Calculations on Mo3Si (Pm-3n) (Cr3Si-type structure, in shear on (001) along [110], other stresses relaxed) with r2SCAN meta-GGA yield a minimum Mo–Si distance at maximum stress among atoms that are neighbors in the unstrained crystal of 2.53 Å, a largest separation of initially neighbouring molybdenum and silicon atoms at the highest stress reached of 3.11 Å, a smallest molybdenum–molybdenum separation at maximum stress between atoms that were neighbours at zero strain of 2.43 Å and a longest Mo–Mo bond length at peak stress (bonds as defined in the unstrained crystal) of 2.61 Å.